Simulation summary

LAK on r2SCAN geometries predicts that an In atom (bonded to 5 O; 3.42 Å from the defect) at an O vacancy holding one H (charge +1; as H on metal; the missing O was bonded to 4 In; nearest metals In at 2.0 Å, In at 2.4 Å, In at 2.5 Å, In at 2.6 Å and In at 3.2 Å) in non-crystalline In-Ga oxide of metal composition In:Ga = 3:1 (remark: such values missed their lab check, which had only other elements; a learned potential made the glass) has a ¹¹⁵In nuclear quadrupole coupling constant (C_Q) of 278 MHz.

r2SCAN on r2SCAN+rVV10 geometries predicts that intact adsorbed acetylacetone (enol) on amorphous SiO<sub>2</sub> after drying, with 1.4 free OH/nm² and exposed, strained Si centers (at a coverage of 0.69/nm²) (remark: one small patch, and a learned potential made the glass; the surface is metastable, as it has a lower form; at best metastable, as a reacted form is lower) has an adsorbate-induced vacuum level shift relative to the adsorbate-free surface of -0.73 eV.